Crystal & Space group & Case & experimental value & Method & Remark & Electron affinity [eV] \\
\hline
Cu$_{2}$O (copper(I) oxide) & Pn$\bar{3}$m & (111) surface, 7.3 Å thick & Cu2O (cuprite, Pn-3m): electron affinity = 3.3 eV (approximate) & DFT-LDA & - & 4.2 \\
Ca$_{3}$SSe$_{2}$(11$\bar{2}$0) slab & P$\bar{6}$m2 & 10.2 Å thick & - & DFT (PBE) & - & 2.5 \\
Zn$_{2}$Mg$_{2}$S$_{3}$Se(11$\bar{2}$0) slab & P3m1 & 9.9 Å thick & - & r2SCANh & - & 2.8 \\
Cs$_{2}$SeBr$_{6}$ (cesium hexabromoselenate) & Fm$\bar{3}$m & (111) surface, 18.5 Å thick & - & r2SCAN meta-GGA & - & 4.2 \\
Ge$_{2}$SSe & P2$_{1}$/m & freestanding sheet, 4L & - & rev-vdW-DF2 & - & 3.9 \\
ZnMgNF(11$\bar{2}$0) slab & P$\bar{6}$m2 & 5.3 Å thick & - & HSEsol & - & 2.9 \\
wurtzite beryllium oxide(10$\bar{1}$0) slab & - & 4.7 Å thick & BeO (P63mc): electron affinity = 1.5 eV & HSE06@PBE & - & 1.2 \\
AlB3P4 & C2/m & sheet, 1 layer & - & rVV10 & - & 4.9 \\
TiO2 & Pnma & (010) surface, 7.5 Å film & TiO2 (rutile, P42/mnm): electron affinity = 4 eV (single crystal, vacuum-reduced n-type, derived using Au work function 4.9 eV, Au Schottky barrier height) & DFT (PBEsol) & - & 4.6 \\
Y$_{2}$O$_{3}$ (yttria) & R$\bar{3}$c & (0001) surface, 7.5 Å thick & Y2O3 (Ia-3): electron affinity = 1.84 eV & DFT-LDA & - & 1.6 \\
LaTaO$_{4}$ (lanthanum tantalate) & C2/c & (010) surface, 5.7 Å thick & - & r2SCAN meta-GGA & - & 2.5 \\
LiInS$_{2}$ (lithium thioindate) & - & slab model of the (11$\bar{2}$0) surface, approximately 8 Å thick, indexed in the unit cell of the ordered structure & - & HSE06@PBE & - & 3.6 \\
GaAlN2 & - & (11-20) film, about 8 Å thick, with Sc for the outermost Al & - & PW91 & - & 2.4 \\
AlInAsSb(11$\bar{2}$0) slab & R3m & 8.8 Å thick & - & HSE03 & - & 3.8 \\
W3SeS5 & - & sheet & - & DFT-LDA & doubtful & 3.8 \\
MgSiN$_{2}$ (magnesium silicon nitride) & P3m1 & (11$\bar{2}$0) surface, 9.3 Å thick & - & r2SCAN meta-GGA & - & 2.7 \\